cesium cobalt oxide CsCoO2 [Immm, #71]
functional: r²SCAN+U
volume: 21 Å³ per atom

Y-Ir-Pd-Sn compound Y3Ir2PdSn3 [P-62m, #189]
functional: DFT-r2SCAN
bulk modulus: 118 GPa

lead gold iodide Pb2AuI7 [I212121, #24]
functional: DFT-PBE
formation energy: -0.4 eV per atom

Cr3IrN [Pm-3m]
functional: DFT-r2SCAN
formation energy: -0.4 eV per atom

silver scandium aluminum oxide Ag2ScAlO4 [C2/c, #15]
functional: DFT-PBE
net magnetic moment: 0.0 μB per atom

PdRhTe [Pnma]
functional: DFT-r2SCAN
calculated band gap: 0.0 eV

lithium nickel oxide LiNiO2 [P2/c, #13]
functional: DFT-r2SCAN
net magnetic moment: 0.0 μB per atom

cobalt oxide CoO2 [Pnnm, #58], no spin
functional: DFT-r2SCAN
density: 6.02 g/cm³
cohesive energy: 4.53 eV/atom
states at Fermi level: 1.274 per eV per atom

La6Ge3I5 [C2/m, #12]
functional: DFT-PBE
density: 5.34 g/cm³
energy above competing phases: -13 meV/atom
cohesive energy: 4.34 eV/atom
states at Fermi level: 0.25 per eV per atom

cesium palladium bromide CsPdBr3 [Pm-3m, #221]
functional: optB86b-vdW
net magnetic moment: 0.0 μB per atom

lanthanum manganese boride LaMn12B6 [C2/m, #12]
functional: DFT-r2SCAN
volume: 11 Å³ per atom

Ta-Co compound TaCo [P4/mmm, #123], no spin
functional: DFT-r2SCAN
volume: 14 Å³ per atom

Sr3Sc2O5Br2 [I4/mmm]
functional: r²SCAN0
volume: 18 Å³ per atom

sodium silver manganese telluride NaAgMnTe2 [Fdd2, #43]
functional: a study of an altermagnet's splitting in HSE06 (with r²SCAN's k-mesh correction)
remark: from a coarse k-mesh
mean altermagnetic splitting in HSE06: 0.074 eV

Lu4O5S [C2/c, #15]
functional: G0W0 from r²SCAN
least direct gap by G0W0 from r2SCAN: 5.70 eV
excess of the least direct gap over the band gap by G0W0 from r2SCAN: 0.00 eV

thallium cadmium selenide Tl2Cd3Se4 [C222, #21], no spin
functional: r²SCAN+rVV10
density: 6.95 g/cm³
cohesive energy: 2.70 eV/atom